Simulation summary

When the barium tin oxide Ba2SnO3 (space group P2_1/c) is calculated with DFT-HSE06, the calculated minimum direct band gap is 3.10 eV and the calculated E_gap with SO coupling is 3.10 eV.